We ran DFT (r2SCAN) on Li4Pb2SnGeS4Se4 in P2 (remark: doubtful: the cell and its end members may not have kept one structure) and found that its Li2PbSnS2Se2–Li2PbGeS2Se2 mixing energy (P2 endmembers as reference) is 4.201 meV/atom.